Calculated properties

Compound & Space group & System & expt. & Method & Calculated bandgap [eV] \\
\hline
ScGaAl2N4 & Cm & - & - & hybrid DFT (HSE06) & 4.34 \\
zinc blende SiC & - & - & band gap = 2.39 eV (cubic, 300 K) & PBE0@PBE & 2.90 \\
TiZrPTe2 & - & sheet, +4.8% uniaxial strain in its plane, at right angles to a shortest lattice vector & - & DFT (PBE) & 0.00 \\
HfZrO4 & Pban, #50 & - & - & DFT (PBEsol) & 4.19 \\